First-principles data

filled skutterudite Fe$_4$TlSb$_{12}$ by r²SCAN => formation enthalpy 0.04 eV per atom
Cu2CoO3 (Pmmn) by r2SCAN+U => K$_0$ 114 GPa
rhombohedral LiScTi$_3$O$_8$ (R3m, no. 160) by HSE06 => computed E$_g$ 3.83 eV
monoclinic Li$_2$LuYO$_4$ (P2$_1$/m, no. 11) by HSE06 => formation enthalpy -3.04 eV per atom
trigonal CsAgF$_2$ (P3$_1$21, no. 152) by r²SCAN => volume per atom 22.5 A^3/atom
brannerite-type CuV2O6 (C2/m) by r²SCAN => formation enthalpy -2.12 eV per atom
IrSBr5 (Cc) by r2SCAN+rVV10 => density 4.88 g/cc, formation energy with respect to competing phases 5 meV/atom, cohesion energy 2.84 eV per atom
L21 Co$_2$ZnGe by r²SCAN => shear modulus 84 GPa, E-modulus 219 GPa
HgRh2O4 (Fd-3m) by HSE06 => computed smallest valence-to-conduction band separation at the same k-point 2.39 eV
ScCrTe6 (R-3) by r²SCAN => largest site-resolved magnetic moment 2.95 μ_B, magnetization 0.00 T, energy advantage of parallel spin alignment over the best alternative arrangement -21 meV per magnetic atom
SrBe2P2 (I4/mmm) by LAK => density 3.27 g/cc, formation energy with respect to competing phases -122 meV/atom
alpha-Sn$_2$P$_2$O$_7$ by r²SCAN => magnetic moment 0.00 μB per atom